Te2SeSO8 (Cm), uniaxial strain ∥ [100]: -2.4%
functional: PBEsol
strain-induced change in total energy: 2.660 meV per atom
σ_uniaxial (tensile > 0): -2.046 GPa

cubic ZnSe, [110], [001] shear strain component = +2.4%
functional: PET-MAD-S 1.6 (machine-learned potential)
strain-induced change in total energy: 1.638 meV per atom
stress in shear: 0.968 GPa

Ni5PtCoPd3 (Pm), +1.5% (001) biaxial strain
functional: EAM (force field)
strain-induced change in total energy: 3.701 meV per atom
mean in-plane stress σ_∥ (positive = tensile): 3.026 GPa

Ta4Ca3NaN8 (R-3m), ε = +1.5% along [11-20], all other strain components zero
functional: PET-OMat-S (machine-learned potential)
strain-induced change in total energy: 3.174 meV per atom
σ_uniaxial (tensile > 0): 5.517 GPa